crystal & symmetry & system & functional & remark & net spin moment [μB/atom] \\
\hline
WMn22B6 & #216 & - & PBE & - & 0.58 \\
Ni3Zn & #221 & using the Ni3Si cell parameters & LDA & - & 0.30 \\
Na2NiGe2O6 & Fdd2 & - & r²SCAN & - & 0.18 \\
Fe3Co2Mn & #164 & +2% equibiaxial strain in (10-10), other strain components zero & LDA & - & 2.10 \\
B2 MnAu & #221 & biaxial ε_∥ = +1.5%, (111) plane & r²SCAN & - & 0.00 \\
MnFeNi2 & #119 & biaxial ε_∥ = +2.4%, (001) plane & PBE & not the ground state & 1.78 \\
La2CoTiO6 & P4/mmm & - & vdW-DF & doubtful & 0.07 \\
HfNbTi2O8 & Pm & +2.4% shear strain between [100] and [010] & RPBE & - & 0.06 \\